DFT results

GeIBr₂ in C2/m was studied in rVV10, where its enthalpy of formation equals -0.74 eV per atom.

Within MS-PBEl, ScInS2 in R-3m is found to have a direction-averaged hole mass mh (harmonic mean) of 0.303 m₀.

Mg₃Ir₂PdIn₃ in P6̄2m was studied in SevenNet-l3i5 (machine-learned potential), where its lowest optical-branch frequency at the BZ center (negative for an imaginary mode) equals 58.07 cm⁻¹.

CsCo₂P₂ in I4/mmm was studied in DFT (r2SCAN), where its lowest optical-branch frequency at the BZ center (negative for an imaginary mode) equals 73.12 cm⁻¹.

Ti5Mo3 in Pmm2 was studied in LDA (VWN), where its DOS near EF (about ±0.2 eV) equals 1.540 states/eV per atom.

Within hybrid DFT (HSE06), ScBiOS₂ in Ima2 is found to have a calculated bandgap of 1.84 eV.

C₂HgN₂Se₂ in P2₁/c was studied in GW (G0W0@HSE06), where its calculated lowest direct band-gap energy E_dir equals 4.639 eV.

Within DFT-PBEsol, BaPt₂Zn₄ in I4/mmm is found to have a bulk modulus B of 112 GPa.

Within hybrid DFT (HSE06), Ta2Si in I4/mcm (remark: without LO-TO splitting) is found to have a highest phonon wavenumber at q = 0 (without LO–TO splitting) of 440 cm⁻¹.

Within DFT (r2SCAN), K₅CuSb₂ in R3̄m is found to have an enthalpy of formation of -0.49 eV per atom.

HfNbCu in P4/nmm was studied in DFT (r2SCAN), where its intrinsic resistivity at 300 K equals 26.3 μΩ cm.

Mo₃Si₄ in I4/mmm was studied in PET-OMat-S (machine-learned potential), where its enthalpy of formation equals -0.44 eV per atom.

Cs₂Ga₂BiAsO in Cm was studied in r2SCAN+rVV10, where its enthalpy of formation equals -0.88 eV per atom.

Within LAK, Mg4IrCuSn2 in P-6m2 is found to have a calculated bandgap of 0.00 eV.

Within r2SCAN+D3(BJ), HgTeSeS in C2/m is found to have an enthalpy of formation of -0.13 eV per atom.

Mg₃ZnO₄ in Pm3̄m was studied in HSEsol, where its calculated lowest direct band-gap energy E_dir equals 5.195 eV.

Within hybrid DFT (HSE06), HfZrSi₄C₆ in Cm is found to have a highest zone-center phonon frequency of the computed cell of 812.4 cm⁻¹ and a formation energy referenced to the Imm2 phases of HfSi₂C₃ and ZrSi₂C₃ of 0.263 meV atom⁻¹.

GaBiS₂ in P2/c was studied in BEEF-vdW, where its DOS near EF (about ±0.4 eV) equals 0.130 states/eV per atom.

Within DFT-PBEsol, TaNbMo₆ in P4/mmm (-1% biaxial strain in the (100) plane) is found to have a DOS near EF (about ±0.2 eV) of 0.472 states/eV per atom, a strain energy of 4.138 meV atom⁻¹ and a mean biaxial stress (tension positive) of -4.359 GPa.

Within r2SCAN0, In₂TlAl₂Sb₅ in Imm2 is found to have a calculated lowest direct band-gap energy E_dir of 1.202 eV.

Ca₂SnI₆ in C2/m was studied in hybrid DFT (HSE06), where its calculated bandgap equals 3.09 eV.

Within r2SCAN+D4, CsSr₂O₆I in R3̄ is found to have a static εr of 8.9.

Within hybrid DFT (HSE06), Y₂GeS in R3̄m is found to have an average volume per atom of 23.5 Å^3/atom.

Within DFT (r2SCAN), Lu₄Si₃GeS₄ in I4̄2m is found to have a calculated bandgap of 0.00 eV.